Crystal	Space group	System	Method	Remark	Result
CH3C(CH3)N adsorbed on Co(0001)	-	-	RPBE//rev-vdW-DF2	the same calculation in rev-vdW-DF2 missed its lab check	reaction energy to form it from the gases CH4, NH3 and H2 3.21 eV
amorphous indium gallium oxide with an atomic In:Ga ratio of 1:1	-	In atom (with a share of the trapped electrons; neighbours O at 2.18, 2.22, 2.34, 2.35 and 2.51 Å; nearest metal Ga at 3.11 Å; 2.2 Å from the defect) at an O vacancy holding one H (charge -1; as H on metal; the missing O was bonded to 1 In and 2 Ga; nearest metals Ga at 1.9 Å, Ga at 2.0 Å, In at 2.2 Å, In at 3.1 Å and Ga at 3.2 Å)	HSE06 ΔSCF on r2SCAN geometries	not checked against measurements; a learned potential made the glass; it may ionize in a larger cell; metals trap two of the electrons, and in HSE06 such forms are almost never as stable as charge +1; without the cell's charged background, about 0.2 eV higher per unit of positive charge	In 3d core-level shift (CLS) from the mean In binding energy in the pristine film -0.98 eV
pristine RuAl (110) facet	-	surface Ru atom (bonded to 6 Al and 4 Ru, and to Cl of the adsorbate; 0.1 Å above the adsorbate-free surface's top heavy atom; one of 5 alike) beside reacted TiCl4 (split into Cl3Ti (on Al and Ru) and Cl (on Al and Ru)), coverage 1.00 per nm²	RPBE ΔSCF on r2SCAN+rVV10 geometries	its lab check passed, but had no case like this; its calibration, in a metal, may not carry over; other products may be lower	Ru 3d5/2 core-level binding energy (CLBE, Fermi-level reference, aligned to one measured peak) 278.67 eV
pristine (001) facet of C54-type TiSi2	-	surface Si atom (bonded to 2 Si and 4 Ti, and to S of the adsorbate; 0.1 Å above the adsorbate-free surface's top heavy atom) beside reacted H2S (split into SH (on Si and Ti) and H (on Si and Ti)), coverage 0.64 per nm²	r2SCAN ΔSCF on r2SCAN+rVV10 geometries	its lab check passed, but had no case like this; the thin slab distorts; the surface is metastable, as it has a lower form; other products may be lower	Si 2p3/2 core-level binding energy (CLBE, Fermi-level reference, aligned to one measured peak) 99.64 eV; silicon 2p3/2 core-electron binding energy shift (ΔCEBE) from the same level in the substrate 0.66 eV; Si 2p3/2 CLS in the initial-state approximation, relative to the substrate peak 0.74 eV; final-state (screening) contribution to the Si 2p3/2 binding energy shift from the substrate line -0.08 eV
the gas-phase dissociation WO2(OMe)⁻ → WO2 + OCH3⁻	-	-	ωB97M-V//ωB97X-D3(BJ)	not checked against measurements; spin-contaminated	dissociation energy at 0 K 5.49 eV
one H atom on free-standing monolayer h-BN with a four-atom hole (one N and its three neighbours) whose 6 rim atoms are replaced by O	-	where it lands	RPBE-D3(0) on r2SCAN+rVV10 geometries	-	net spin magnetic moment μ_s 1 μ_B
amorphous InGaZnO4 generated with a cooling rate of 3 K/ps	-	O atom (bonded to 2 In, 1 Ga and 1 Zn; 2.80 Å from the defect) at interstitial H (charge -1; as H on metal; nearest metals Zn at 1.6 Å, Ga at 2.0 Å, Zn at 2.2 Å, Zn at 2.8 Å and Ga at 2.9 Å)	DFT (r2SCAN)	such values missed their lab check; a learned potential made the glass; usually not the lowest form at this charge	electric quadrupole coupling constant C_Q of the O-17 nucleus -2.28 MHz; quadrupolar asymmetry 0.85
the aqueous cleavage of the Si-N bond of Si(OSi(OH)3)(OH)2-NHSiH3 (a cluster model of nitride with silica on it) by water (helped by H3PO4)	-	3 further explicit waters, etchant at 1 mol/L, an alternative to the lowest path found, associative path	PBE0-D3(BJ)/SMD//B3LYP-D4	this method missed its lab check; ωB97M-V's Si-N barriers are far below those from measured etch rates	Gibbs energy of activation at 25 °C taken as the largest increase from the reactants or any preceding minimum 35.5 kJ/mol
the reaction CH3C(N)NC(CH2)O* → CH3C(N)NCCH2* + O* on Cu(111)	-	-	RPBE//rev-vdW-DF2	-	barrier height from the adsorbed reactant to the transition state 1.47 eV
the reaction MoO2* → MoO* + O* on Si-terminated tetragonal MoSi2(112)	-	-	rev-vdW-DF2	this method puts whole depositions too far uphill	ΔE_r (each adsorbed species calculated separately) 0.28 eV
N-decorated Σ11 (113)[1-10] STGB of FCC Rh	-	interstitial, 1.19 solute atoms per nm²	LAK + Landauer transport	the same calculation in r2SCAN missed its lab check on pure metals' clean boundaries; may not be converged	Δγ_GB (specific resistance change from the clean GB) 0.045 fΩ m²; areal resistance 0.231 fΩ m²; electron reflection coefficient R (mean) 35.4 %; areal Landauer conductance 1.535 ×10¹⁵ S/m²
Y-doped polar orthorhombic HfO2 (Pca2₁) with Y on 18.8% of cation sites and charge-compensating vacancies on 4.69% of O sites	-	stress-free, one quasi-random Hf26Y6O61 cell	r2SCAN+rVV10	the polar phase is strongly distorted	ECN of Y 7.0; mean bond length around Y 2.299 Å; ECN of Hf 6.5; mean bond length around Hf 2.127 Å; ECN of O 3.4; mean bond length around O 2.149 Å
tetragonal (P42/nmc) HfO2 with Mn on 9.38% of the cation sites and compensating vacancies on 4.69% of the O sites	-	stress-free, one quasi-random Hf29Mn3O61 cell	DFT (PBEsol)	not checked against measurements; the tetragonal cell is distorted, and is tetragonal only on average	minimum pseudocubic lattice parameter 5.068 Å; median of the three pseudocubic lattice parameters 5.075 Å; longest pseudocubic lattice parameter 5.077 Å
MoP	P-6m2	-	DFT (r2SCAN)	not checked against measurements	bulk ballistic G/A along [1-210] (T = 300 K) 0.600 ×10¹⁵ S/m²
Zr interstitial impurity inside a free-standing octahedral (1T) ZrS2 monolayer	-	-	r2SCAN+rVV10	a carrier spreads over the cell; the same atoms are lower as another defect; such values missed their lab check	ε(0/1+) − E_v 1.35 eV; E_c − ε(0/1+) 0.19 eV; vacuum-aligned ε(+1/0) -5.45 eV
near-interfacial Si DB (three back bonds to C) with added F in a stack of SiO2 on {0001}-oriented 4H-SiC	-	0.8 Å into the 4H-SiC from interface 1, the Si face, (0001), of 4H-SiC against SiO2	DFT (r2SCAN)	one site in one model; the site was built around H, so may be tight; a lower structure may be missing; not checked against measurements	defect passivation energy (products minus reactants) for a molecular F2 reservoir, with E_F midway between the VBM and CBM of 4H-SiC -5.21 eV; passivation reaction energy (negative if exothermic) from HF, releasing 1/2 H2 (Fermi level at mid-gap of 4H-SiC) -2.39 eV
free-standing (001) slab of antipolar orthorhombic (Pbca) HfO2 with 8 cation layers	-	indexed on a 10.0 × 5.2 × 5.0 Å cell, bare	one-shot HSE06 on r2SCAN+rVV10 orbitals and geometries	this method missed its lab check; the k-mesh can miss a band edge	mean bulk-based ionization potential (IP) of the top and bottom surfaces 8.64 eV
C2H2 adsorbed on bare α-Al2O3(0001)	-	coverage 0.73 per nm², intact	HSE06-D3//r2SCAN+rVV10	-	adsorption energy (negative if bound) -1.19 eV
gas-phase dissociation AuMe3(PMe3) → AuMe2(PMe3) + CH3	-	-	r2SCAN-D4//ωB97X-D3(BJ)	not checked against measurements	BDE at 0 K 2.27 eV
gas-phase dissociative ionization e⁻ + WCp(CO)2(NO) → WCp(CO)(NO) + CO⁺ + 2 e⁻	-	-	r2SCAN-D4//ωB97X-D3(BJ)	not checked against measurements; a ground state's spin is unsure	thermochemical threshold E_th(0 K) 16.75 eV
ZrCl4 on the α-cristobalite SiO2(101) facet with 4.9 Si–CH3 moieties per nm²	-	coverage 0.61 per nm², intact	HSE06-D3//r2SCAN+rVV10	not checked against measurements	adsorption energy (negative if bound) -0.45 eV
NiF3	R-3	-	RPBE//rev-vdW-DF2	not checked against measurements; open d shells are described poorly without a U	harmonic formation free energy at 200 °C relative to solid Ni and gaseous F2 at 1 bar -1.153 eV per atom; harmonic formation free energy at 300 °C relative to solid Ni and gaseous F2 at 1 bar -1.091 eV per atom; harmonic formation free energy at 400 °C relative to solid Ni and gaseous F2 at 1 bar -1.029 eV per atom
clean Ge(001)-2x1	-	reaction GeH2(g) → GeH2* (addition to dangling bonds; the Ge atom bridges the two sites) at the two atoms of one dimer (bare Ge and bare Ge), 2.56 nm² cell	r2SCAN+rVV10	-	product Ge-Ge bond distance (shorter of the two bonds formed) 2.43 Å; length of the longer of the two new Ge–Ge bonds in the product 2.44 Å
gaseous Zr(OiPr)4⁻	-	doublet, anion of: tetraisopropoxozirconium	ωB97X-D3(BJ)	the ion is at best metastable	Hirshfeld atomic charge of Zr 0.56 e; least positive Hirshfeld charge on one isopropoxo ligand -0.40 e; most positive Hirshfeld charge on one isopropoxo ligand -0.38 e; spin population (Hirshfeld) of the zirconium atom 0.82; lowest Hirshfeld spin population on one isopropoxo ligand 0.04; highest Hirshfeld spin population on one isopropoxo ligand 0.05
amorphous indium gallium zinc oxide with an atomic ratio of In:Ga:Zn = 5:1:3	-	O atom (bonded to 1 In and 3 Zn; 3.59 Å from the defect) at an O vacancy holding one H (charge +1; as H on metal; the missing O was bonded to 3 In and 1 Zn; nearest metals Zn at 1.6 Å, In at 2.1 Å, In at 2.6 Å, Zn at 3.0 Å and In at 3.0 Å)	DFT (r2SCAN)	such values missed their lab check; a learned potential made the glass	electric quadrupole coupling constant C_Q of the O-17 nucleus 2.87 MHz; quadrupolar asymmetry 0.74
electron-attachment-induced cleavage of vapor-phase BHF2 into neutral BF2 and the atomic hydrogen anion	-	-	r2SCAN-D4//ωB97X-D3(BJ)	not checked against measurements	thermochemical threshold E_th(0 K) 3.71 eV
anatase TiO2 supercell of 8 formula units with 1 Y and 1 Sb substituting for Ti	-	lowest arrangement found, stress-free, space group P1, the ideal anatase cell's axes a ≤ b, single domain at 0 K and fixed strain	DFT (PBEsol)	the same calculation in r2SCAN+rVV10 missed its lab check; functionals disagree on whether it's polar; the cell is polar, so this may be a frozen ferroelectric's response	smallest principal static dielectric constant ε_s,min 20.3; middle eigenvalue of ε_static 40.0; maximum principal static relative permittivity 56.8
zinc-blende GeSi	F-43m	H at an interstitial site neighboring O at an interstitial site, an ordered alloy, charge 0, spin 1/2, about Cs symmetry, nucleus: Ge with 3 Si at 2.38 to 2.39 Å and 1 O at 2.60 Å, with the most spin	PBEsol on HSE06 geometries	this charge is never the stable one; the isotropic part lacks core polarization	a_iso(⁷³Ge) -72.2 MHz; ⁷³Ge dipolar hyperfine constant T (A∥ = a_iso + 2T) -15.9 MHz
TiN(100) (clean surface)	-	MoOCl4 adsorbed on a full inhibitor layer of butanethiol (bound by BuSH → C4H9S* + ½ H2; 5.6 per nm²), less one molecule per cell,, 1.78 nm² cell, gas at 10 Pa	transition-state theory on optB88-vdW//r2SCAN+rVV10	not checked against measurements; it binds more strongly between the inhibitors; rates may be too high at low temperature; the adsorbed precursor is ionized, so this holds only at about one per cell; the reference layer relaxed to a lower form; with estimated vibrations	log₁₀ of the equilibrium fractional surface coverage of the undissociated molecule at 400 °C, reactions excluded -3.6
Si(100)-(2×1) with the dangling bond of every dimer atom saturated by one Cl	-	surface Si atom (bonded to 3 Si, and to C of the adsorbate; 1.9 Å below the adsorbate-free surface's top heavy atom) beside reacted GaEt3 (split into C4H10ClGa (with Cl from the slab, with no bond to the surface) and C2H5 (on Si)), coverage 0.85 per nm²	r2SCAN ΔSCF on r2SCAN+rVV10 geometries	its lab check passed, but had no case like this; other products may be lower	Si 2p3/2 BE (vs. E_vac of the adsorbate-free surface, one-point calibration to experiment) 104.94 eV; silicon 2p3/2 core-electron binding energy shift (ΔCEBE) from the same level in the substrate 0.02 eV; Si 2p3/2 CLS in the initial-state approximation, relative to the substrate peak -0.21 eV; final-state (screening) contribution to the Si 2p3/2 binding energy shift from the substrate line 0.23 eV
O_3≡Si• defect near the SiO2/Si(001) interface (model 2)	-	2.6 Å into the amorphous SiO2 from interface 1, total charge 0, reaction: Si• + H2 → Si-H + H	LC-ωPBE + transition-state theory with a kT/h prefactor	one path at one site in one model; the reactants have a lower arrangement; the same calculation in HSE06 missed its lab check	log₁₀ of the forward reaction rate (s⁻¹) including zero-point energy at 125 °C 8.2; log₁₀ of the forward reaction rate (s⁻¹) including zero-point energy at 400 °C 10.4
amorphous Al2O3 on amorphous InGa3Zn2O8	-	O atom (bonded to 1 H at 0.97 Å, 1 Ga at 1.86 Å and 1 In at 2.31 Å; bonded to the added H; 3.8 Å into the amorphous InGa3Zn2O8 from the interface) at a Ga vacancy with added 2 H (charge -1; 2.4 Å into the amorphous InGa3Zn2O8 from the interface) in a stack	PBEsol ΔSCF on HSE06 geometries	atoms' shifts narrowly missed their lab check; one small model of the interface; includes a wider rearrangement of the stack	O 1s binding energy shift relative to the average inside the defect-free amorphous InGa3Zn2O8 0.71 eV; ΔE_init(O 1s) relative to the mean binding energy inside defect-free a-InGa3Zn2O8 0.01 eV; core-hole relaxation contribution to the O 1s chemical shift vs. the defect-free a-InGa3Zn2O8 interior average 0.70 eV